Computed values

baddeleyite-type TiO2 [P21/c], +1.6% biaxial strain in the (001) plane, other dimensions held by GGA-PBEsol (remark: doubtful) → me* 1.93 mₑ [measured: unstrained TiO2 (anatase, I41/amd): electron mass = 1 m_e (approximate)]
KLiHI [P4mm, #99], (100)-plane biaxial strain: +3% by GGA-PBE (remark: doubtful) → me* 0.62 mₑ
SrCaSn2O6 [Fm-3m, #225], pressure: 5 GPa by GGA-PBE → me* 0.22 mₑ
Sc3AlN4 [P-43m], +1.5% uniaxial strain along [110], other dimensions held by r²SCAN → me* 0.47 mₑ
Cd2Zn2S3Se [P3m1] by GGA-PBE → me* 0.12 mₑ
ordered Ge0.3Si0.7 [Imm2, #44], (001)-plane biaxial strain: +0.8% by GFN1-xTB (tight binding) (remark: doubtful: the gap is so narrow that the bands may be inverted) → me* 0.25 mₑ
cubic CaZrO3, fixed SrZrO3 cell by GGA-PBE → me* 0.54 mₑ
defect chalcopyrite ZnGa2Se4 [I-4, #82] by r²SCAN → me* 0.17 mₑ
Ge2NI [Pmn2_1, #31] by GGA-PBE → me* 0.55 mₑ
Ba3ZrHf2O9 [Cmmm, #65] by GGA-PBEsol → me* 0.48 mₑ
ScGa2Al2N5 [R3m, #160] by GGA-PBEsol → me* 0.24 mₑ
YGaAl2N4 [C2/m], +0.5% uniaxial strain along [100] by LAK (remark: doubtful: the cells may differ in a second way, such as a distortion that only some of them made, so their differences needn't come from the stated change) → me* 0.55 mₑ
Al7As2Sb5 [R3m, #160] by GGA-PBE → me* 0.09 mₑ
LaAlPAs [Pmm2, #25] by GGA-PBEsol (remark: doubtful: the gap is so narrow that the bands may be inverted) → me* 0.56 mₑ
Ga4HfGeSi2O14 [Cm] by r²SCAN → me* 0.38 mₑ
Ag2BiS3 [P2_1/c, #14] by GGA-PBEsol (remark: doubtful) → me* 0.95 mₑ